r2SCAN run on CaRe2O8 (P4/nnc) (remark: without LO-TO splitting) finished: highest-frequency Γ mode without LO–TO splitting = 1023 cm⁻¹